DFT results

trinickel silicide (Ni3Si) [Pm-3m], I interstitial (I_{i}), most stable site, I taken from I2 gas / r2SCAN+rVV10 on rescaled r2SCAN geometries (remark: not checked against measurements; the lowest interstitial has a host atom off its site, which may take a high barrier to reach; the whole cell distorts with the interstitial, so it may depend much on the cell's size; the small cell strains the interstitial, raising its energy) / dissolution energy neglecting zero-point vibrations 7.79 eV / solution energy with zero-point vibrational energy (ZPVE) evaluated at the r2SCAN level 7.81 eV
excess Au atom in non-crystalline HfSiO4, charge -1, Fermi level at mid-gap, mean over cells' lowest sites / DD-PBE0 on r2SCAN geometries (remark: not checked against measurements; a learned potential made the glass) / solution energy relative to a free Au atom -0.06 eV
pentatitanium trisilicide (Ti5Si3) [P63/mcm], Rh interstitial (Rh_{i}) / RPBE on r2SCAN geometries (remark: not checked against measurements) / Rh defect formation energy (reference: elemental bulk Rh) 0.34 eV
N3Nb4 [I4/mmm], one B atom captured by the Nb monovacancy, the lowest of the inequivalent Nb sites, B next to 5 Nb, including the vacancy's formation, B taken from α-rhombohedral B, removed Nb referred to the pure element / PBEsol on rescaled r2SCAN geometries (remark: not checked against measurements; a site further from the vacancy may bind it more) / dissolution energy neglecting zero-point vibrations 1.18 eV
titanium monosilicide (TiSi) [Pnma], Ag dopant on a Ti site (Ag_{Ti}) / PBEsol on r2SCAN geometries (remark: not checked against measurements) / Ag impurity formation energy, referenced to bulk Ag and bulk Ti 3.34 eV
PtAl2 [Fm-3m], Cd on Pt's site, rich limits set by the pure elements or spontaneous vacancies, ignoring other compounds / optB86b-vdW on r2SCAN geometries (remark: not checked against measurements) / solution energy of Cd under Pt-rich conditions, relative to bulk Cd 3.14 eV / solution energy of Cd under Al-rich conditions, relative to bulk Cd 0.49 eV
tungsten disilicide (WSi2) [I4/mmm], one C atom captured by the Si monovacancy, C next to 1 Si and 4 W, including the vacancy's formation, C taken from CH4 with release of H2, removed Si referred to the pure element / r²SCAN (remark: not checked against measurements; vacancy energies converge slowly with the cell's size in this crystal) / dissolution energy neglecting zero-point vibrations 5.10 eV / heat of solution with zero-point correction 4.50 eV
a-Na2Si2O5, one He atom, at one cell's lowest site, centred 2.51 Å from the nearest atom of the undisturbed glass, closest contact He to Na 2.54 Å / rev-vdW-DF2 on r2SCAN+rVV10 geometries (remark: not checked against measurements; a learned potential made the glass) / dissolution energy (referenced to the free gas, negative if favorable) -0.01 eV
diniobium nitride (Nb2N) [P-31m], Sc dopant on a Nb site (Sc_{Nb}) / r²SCAN (remark: not checked against measurements) / Sc impurity formation energy, referenced to bulk Sc and bulk Nb -0.74 eV
TiSi2 [Cmcm], Au on Ti's site / optB86b-vdW on r2SCAN geometries (remark: not checked against measurements) / Au impurity formation energy, referenced to bulk Au and bulk Ti 4.31 eV
Mn_i in CDO (SiCOH), CH3/Si = 2/3, charge 0, mean over cells' lowest sites / HSE06 on r2SCAN geometries (remark: not checked against measurements; the glass is a bond-switching model) / solution energy relative to a free Mn atom -0.49 eV
hafnium monocarbide (HfC) [Fm-3m], Al dopant on a C site (Al_{C}), rich limits set by the pure elements or spontaneous vacancies, ignoring other compounds / r²SCAN (remark: not checked against measurements) / solution energy of Al under Hf-rich conditions, relative to bulk Al 3.89 eV / solution energy of Al under C-rich conditions, relative to bulk Al 5.34 eV
niobium disilicide (NbSi2) [P6222], Ru dopant on a Si site (Ru_{Si}) / PBEsol on r2SCAN geometries (remark: not checked against measurements) / Ru impurity formation energy, referenced to bulk Ru and bulk Si 2.06 eV
a-GeS2, one CH4 molecule, at one cell's lowest site, centred 3.77 Å from the nearest atom of the undisturbed glass, closest contact H to S 3.24 Å / rev-vdW-DF2 on r2SCAN+rVV10 geometries (remark: not checked against measurements; a learned potential made the glass) / dissolution energy (referenced to the free gas, negative if favorable) -0.35 eV
excess Mo atom in non-crystalline Sc2O3, charge +5, Fermi level at mid-gap, mean over cells' lowest sites / r²SCAN (remark: not checked against measurements; a learned potential made the glass) / formation energy in the Mo-rich limit (bulk Mo reference) -0.43 eV / solution energy relative to a free Mo atom -6.05 eV
titanium diboride (TiB2) [P6/mmm], Bi dopant on a Ti site (Bi_{Ti}), rich limits set by the pure elements or spontaneous vacancies, ignoring other compounds / RPBE on r2SCAN geometries (remark: not checked against measurements; may not be converged with the cell's size) / solution energy of Bi under Ti-rich conditions, relative to bulk Bi 10.27 eV / solution energy of Bi under B-rich conditions, relative to bulk Bi 7.16 eV
interstitial Mo atom in a-SiOₓ (x = 1.75), charge +2, Fermi level at mid-gap, mean over cells' lowest sites / PBEsol on r2SCAN geometries (remark: not checked against measurements; the glass is a bond-switching model) / formation energy in the Mo-rich limit (bulk Mo reference) 7.31 eV / solution energy relative to a free Mo atom 0.19 eV
excess Na atom in non-crystalline HfAl2O5, charge +1, Fermi level at mid-gap, mean over cells' lowest sites / PBEsol on r2SCAN geometries (remark: not checked against measurements; a learned potential made the glass; the glass settled further in some cells) / formation energy in the Na-rich limit (bulk Na reference) -1.45 eV / solution energy relative to a free Na atom -2.60 eV
added lanthanum atom in amorphous SiO2 of normal density made by bond switching, charge 0, mean over cells' lowest sites / r2SCAN+rVV10 on r2SCAN geometries (remark: not checked against measurements; the glass is a bond-switching model) / formation energy in the La-rich limit (bulk La reference) 0.17 eV / solution energy relative to a free La atom -4.05 eV
ditantalum nitride (Ta2N) [P-31m], Rh dopant on a N site (Rh_{N}), the lowest of the inequivalent sites / optB86b-vdW on r2SCAN geometries (remark: not checked against measurements) / defect formation energy of dissolved Rh, chemical potentials set by bulk Rh and N2 6.94 eV
nickel disilicide (NiSi2) [Fm-3m], Be dopant on a Ni site (Be_{Ni}), rich limits set by the pure elements or spontaneous vacancies, ignoring other compounds / r²SCAN (remark: not checked against measurements) / solution energy of Be under Ni-rich conditions, relative to bulk Be 1.60 eV / solution energy of Be under Si-rich conditions, relative to bulk Be 1.26 eV
amorphous ZrSiO4, one Ar atom, at one cell's lowest site, centred 2.78 Å from the nearest atom of the undisturbed glass, closest contact Ar to O 2.94 Å / rev-vdW-DF2 on r2SCAN+rVV10 geometries (remark: not checked against measurements; a learned potential made the glass) / dissolution energy (referenced to the free gas, negative if favorable) -0.04 eV
excess Mo atom in non-crystalline MgAl2O4, charge 0, mean over cells' lowest sites / r²SCAN (remark: not checked against measurements; a learned potential made the glass) / formation energy in the Mo-rich limit (bulk Mo reference) 5.36 eV / solution energy relative to a free Mo atom -0.26 eV
niobium diboride (NbB2) [P6/mmm], Y dopant on a Nb site (Y_{Nb}) / r²SCAN (remark: not checked against measurements; the ideal crystal is unstable in this method) / Y impurity formation energy, referenced to bulk Y and bulk Nb 0.24 eV
cobalt disilicide (CoSi2) [Fm-3m], one B atom captured by the Si monovacancy, B next to 4 Co and 3 Si, including the vacancy's formation, B taken from B2H6 with release of H2, removed Si referred to the pure element / PBEsol on rescaled r2SCAN geometries (remark: not checked against measurements) / dissolution energy neglecting zero-point vibrations 1.98 eV / solution energy with zero-point vibrational energy (ZPVE) evaluated at the r2SCAN level 1.63 eV
excess In atom in non-crystalline La2Si2O7, charge +2, Fermi level at mid-gap, mean over cells' lowest sites / DD-PBE0 on r2SCAN geometries (remark: not checked against measurements; a learned potential made the glass) / solution energy relative to a free In atom -1.42 eV
vanadium disilicide (VSi2) [P6222], one O atom captured by the V monovacancy, O next to 3 Si, including the vacancy's formation, O taken from O2 gas, removed V referred to the pure element / r²SCAN (remark: not checked against measurements) / dissolution energy neglecting zero-point vibrations 1.65 eV / heat of solution with zero-point correction 1.68 eV
molybdenum phosphide (MoP) [P-6m2], Cr dopant on a Mo site (Cr_{Mo}), rich limits set by the pure elements or spontaneous vacancies, ignoring other compounds / RPBE on r2SCAN geometries (remark: not checked against measurements) / solution energy of Cr under Mo-rich conditions, relative to bulk Cr 0.56 eV / solution energy of Cr under P-rich conditions, relative to bulk Cr -0.70 eV
rhodium aluminide (RhAl) [Pm-3m], one Br atom captured by the Rh monovacancy, Br next to 8 Al and 6 Rh, including the vacancy's formation, Br taken from HBr with release of H2, removed Rh referred to the pure element / PBEsol on rescaled r2SCAN geometries (remark: not checked against measurements) / dissolution energy neglecting zero-point vibrations 5.85 eV / solution energy with zero-point vibrational energy (ZPVE) evaluated at the r2SCAN level 5.84 eV
titanium silicocarbide (Ti3SiC2) [P63/mmc], Re dopant on a Si site (Re_{Si}) / optB86b-vdW on r2SCAN geometries (remark: not checked against measurements) / Re impurity formation energy, referenced to bulk Re and bulk Si 1.83 eV
tantalum mononitride (TaN) [P-62m], one He atom captured by the Ta monovacancy, the lowest of the inequivalent Ta sites, He next to 6 N and 2 Ta, including the vacancy's formation, He taken from He gas, removed Ta referred to the pure element / RPBE on rescaled r2SCAN geometries (remark: not checked against measurements) / dissolution energy neglecting zero-point vibrations 3.61 eV / solution energy with zero-point vibrational energy (ZPVE) evaluated at the r2SCAN level 3.71 eV
Y_i in a-Si:H ([H] = 10 at.%), charge +1, Fermi level at mid-gap, mean over cells' lowest sites / r2SCAN+rVV10 on r2SCAN geometries (remark: not checked against measurements; a learned potential made the glass; the glass settled further in some cells) / formation energy in the Y-rich limit (bulk Y reference) -1.47 eV / solution energy relative to a free Y atom -5.81 eV